First-principles data

Calculations on Ca2La4Sn2CN (I4/mmm) with HSE06 (remark: doubtful: the cell and its end members may not have kept one structure) yield an energy of mixing ΔE_mix (reference states: CaLa2SnN and CaLa2SnC, both in space group P4/mmm) of -11.77 meV/atom.